{"compound": "ordered Hf0.5Zr1.5Ni2GaSb", "space_group": "C2, no. 5", "method": "SevenNet-l3i5 (machine-learned potential)", "incompressibility [GPa]": 126}
{"compound": "ordered Ba0.5Sr0.5Se0.75Te0.25", "space_group": "I4/mmm, no. 139", "method": "DFT-PBEsol", "incompressibility [GPa]": 40}
{"compound": "ordered Zr0.5Ti0.5As", "space_group": "P-3m1, no. 164", "method": "DFT-PBEsol", "incompressibility [GPa]": 129}
{"compound": "BaIrGeO6", "space_group": "P312", "method": "MACE-MPA-0 (machine-learned potential)", "remark": "not the ground state", "incompressibility [GPa]": 86}
{"compound": "Nb4Pd3PtGe4", "space_group": "Pm, no. 6", "method": "DFT-PBEsol", "incompressibility [GPa]": 203}
{"compound": "Mg7In", "space_group": "P-6m2, no. 187", "method": "DFT-PBEsol", "incompressibility [GPa]": 39}
{"compound": "Sr3Rh4Zn2", "space_group": "C2/m, no. 12", "method": "PET-OMAD-S (machine-learned potential)", "incompressibility [GPa]": 76}
{"compound": "HfIn2", "space_group": "I41/amd, no. 141", "method": "SevenNet-l3i5 (machine-learned potential)", "incompressibility [GPa]": 85}
{"compound": "LaYCu2S2Te2", "space_group": "Pc, no. 7", "method": "PET-MAD-S 1.6+D3(BJ) (machine-learned potential)", "incompressibility [GPa]": 67}
{"compound": "Sr2Ca2MgIn3", "space_group": "R3m, no. 160", "method": "DFT (r2SCAN)", "incompressibility [GPa]": 31}
{"compound": "LaRh2NiGa4", "space_group": "R-3m, no. 166", "method": "DFT-PBEsol", "incompressibility [GPa]": 120}
{"compound": "Ta4W2Mo3", "space_group": "P-3m1, no. 164", "method": "DFT-PBEsol", "incompressibility [GPa]": 257}